Calculated properties

Q: What does ωB97M-V/C-PCM//B3LYP-D4 give for the aqueous oxidation of the Si-As bond of SiH2(OH)-AsH2 (a cluster model of arsenic-doped silicon) by H2SO5 (stepwise oxidation mechanism, with 3 additional explicit waters, etchant as a preformed complex at 1 M) (remark: this method missed its lab check; B3LYP-D4 and ωB97M-V disagree, so the saddle may be misplaced)?
A: The effective activation Gibbs energy at 25 °C (maximum rise above the lowest preceding minimum, reactants included) is 92.4 kJ mol⁻¹ and the log10(k_Eyring/s⁻¹) per bond at 25 °C with 1 mol/L pre-associated etchant is -3.4.